| Compound | Case | Method | Remark | Ionisation energy (polarization's negative face) [eV] | Electron affinity (polarization's negative face) [eV] |
|---|---|---|---|---|---|
| Pca2_1 Hf₀.₅Zr₀.₅O₂ (101) slab in vacuum (8 cation layers) | polar axis c, Hf and Zr in alternate planes, with 2 H2O taken up on each face per 37 Å² cell | one-shot HSE06 on r²SCAN+rVV10 orbitals and geometries | not checked against measurements; it may have no barrier to the lower form; sensitive to the arrangement of H; only metastable; the k-mesh can miss a band edge | 6.73 | 2.63 |